[LDA on r²SCAN+rVV10 geometries] MFM capacitor at V = 0 (film: Pca21 Hf₀.₅Zr₀.₅O₂ (001), both electrodes: Mo (110)), 8 cation planes thick, ordered alloy, bcc Mo strained to fit the film, abrupt single-domain model, polarization counted from cubic fluorite, with 1/6 O removed for each outermost cation at its top interface, at the bottom electrode (remark: the same calculation in r2SCAN+rVV10 missed its lab check; includes any change in the interface's bonding): change in the electron barrier on polarization switching (pointing away from the electrode minus toward it) = 0.21 eV